aluminum selenide (Cc) was studied in r2SCAN, without spin-orbit coupling, averaged at 300 K, over all directions, where its avg. m$_h$* equals 1.41 m_e.